DFT results

We ran AM05 on zinc-blende cadmium selenide and found that its C33 is 61.9 GPa, its C44 is 23.6 GPa and its C66 is 23.6 GPa.